alpha-distrontium divanadate
functional: DFT-r2SCAN
ratio of bulk to shear moduli (K/G): 2.27
longitudinal elastic wave velocity (v_l): 4.77 km s⁻¹
shear wave velocity: 2.51 km s⁻¹
average sound velocity: 2.81 km s⁻¹
Debye temperature θ_D: 343 K
minimum lattice thermal conductivity: 0.91 W/mK

InMo2O7F (space group P2/c)
functional: DFT-r2SCAN
ratio of bulk to shear moduli (K/G): 2.35
longitudinal elastic wave velocity (v_l): 5.83 km s⁻¹
shear wave velocity: 3.04 km s⁻¹
average sound velocity: 3.40 km s⁻¹
Debye temperature θ_D: 425 K
minimum lattice thermal conductivity: 1.2 W/mK

KIn5S8 (space group No. 12)
functional: DFT-r2SCAN
ratio of bulk to shear moduli (K/G): 2.30
longitudinal elastic wave velocity (v_l): 3.99 km s⁻¹
shear wave velocity: 2.09 km s⁻¹
average sound velocity: 2.34 km s⁻¹
Debye temperature θ_D: 242 K
minimum lattice thermal conductivity: 0.55 W/mK

V3Mn2Fe (space group No. 123)
functional: DFT-r2SCAN
remark: metallic, and in good metals electrons carry most of the heat
ratio of bulk to shear moduli (K/G): 1.15
longitudinal elastic wave velocity (v_l): 5.75 km s⁻¹
shear wave velocity: 3.65 km s⁻¹
average sound velocity: 4.01 km s⁻¹
Debye temperature θ_D: 505 K
minimum lattice thermal conductivity: 1.3 W/mK